Computed values

interstitial O near the interface of Al2O3 on cation-terminated In0.5Ga0.5As(001), 0.7 Å into the In0.5Ga0.5As from interface 2, the lower cation-terminated (001) face of In0.5Ga0.5As against Al2O3, bonded to 1 Al + 1 Ga + 1 In at charge 0, bonded to 1 Al + 1 Ga at charge -2 | DFT-HSE06 (remark: one site in one model; a metastable level; the defect moves or rebonds away from this site; not converged with the cell's size; this method missed its lab check) | transition level above valence band of In0.5Ga0.5As (-1/-2) 0.24 eV | transition level below conduction band of In0.5Ga0.5As (-1/-2) 0.28 eV | transition level above valence band of amorphous Al2O3 (-1/-2) 2.21 eV | transition level below conduction band of amorphous Al2O3 (-1/-2) 3.23 eV